Computed values

* hydrolysis of the Si-Si bond in SiF3-SiH2OH (a cluster model of silicon) in aqueous solution, 3 further explicit waters, in pure water, associative path: LC-ωPBE-D3(BJ)/SMD//B3LYP-D4 (remark: this method missed its lab check) product-complex free energy at 25 °C, referenced to the free reactants -105.7 kJ mol⁻¹